{"compound": "Mg2ZnTe3", "space_group": "Cc", "method": "HSE06 hybrid DFT", "mean distance from the Te site to its 4 nearest neighbours [Å]": 2.755}
{"compound": "Pb6S5", "space_group": "C2/m, No. 12", "method": "r2SCAN meta-GGA", "volume [Å³ per atom]": 28}
{"compound": "ZnGeO3", "space_group": "Amm2", "method": "DFT-LDA", "mean electronic relative permittivity": 3.380, "long-wavelength refractive index (mean over directions)": 1.838}
{"compound": "V4GeSn3", "space_group": "P-43m, No. 215", "method": "mBEEF", "remark": "not the ground state", "net moment [μB per atom]": 1.5}